First-principles data

## C2H4Bi4 (Cc)
PBEsol+D3 results
remark: doubtful
reciprocal of the direction-averaged inverse hole effective mass: 0.350 m₀

## NaZrPO5 (C2/c), +2.4% biaxial strain in the (001) plane
r2SCAN meta-GGA results
remark: doubtful
reciprocal of the direction-averaged inverse hole effective mass: 0.884 m₀

## Bi2WO6 (C2/m), -1% biaxial strain in the (100) plane
DFT (PBEsol) results
reciprocal of the direction-averaged inverse hole effective mass: 1.937 m₀
E_strain: 2.499 meV/atom
direction-averaged in-plane stress σ_ip (positive for tension): -2.708 GPa

## C2H6Zn (P21/c), at 1 GPa
r2SCAN+D3(BJ) results
remark: doubtful
reciprocal of the direction-averaged inverse hole effective mass: 1.942 m₀